* amorphous In-Zn oxide (In:Zn = 1:2), Zn atom (bonded to 5 O; 3.59 Å from the defect) at an O vacancy with one H 4.2 Å away (charge -1; as H on metal; the missing O was bonded to 2 In and 2 Zn; the metals nearest to the vacant site are In at 1.6 Å, Zn at 2.0 Å, Zn at 2.5 Å, In at 3.1 Å and Zn at 3.3 Å): LAK on r²SCAN geometries (remark: such values missed their lab check; a learned potential made the glass; it may ionize in a larger cell; metals trap two of the electrons, and in HSE06 such forms are almost never as stable as charge +1) quadrupole coupling C_Q of ⁶⁷Zn -17.1 MHz
* amorphous Ga-Zn mixed oxide with a molar Ga-to-Zn ratio of 1:5, Zn atom (bonded to 5 O; 2.60 Å from the defect) at interstitial H (charge -1; as a hydroxyl; nearest metals Ga at 2.4 Å, Zn at 2.6 Å, Zn at 2.7 Å, Zn at 2.8 Å and Zn at 2.8 Å): LAK on r²SCAN geometries (remark: such values missed their lab check; a learned potential made the glass; metals trap two of the electrons, and in HSE06 such forms are almost never as stable as charge +1; includes a lasting rearrangement of the glass) quadrupole coupling C_Q of ⁶⁷Zn -18.4 MHz